DFT results

* ScTaFe₃Pt₃ in P-4m2, +2% biaxial strain in the (001) plane: rSCAN density of states within about 0.2 eV of the Fermi level 0.418 states/eV per atom, spin polarisation near the Fermi level -79.81 %, largest spin moment on one atom 2.537 μB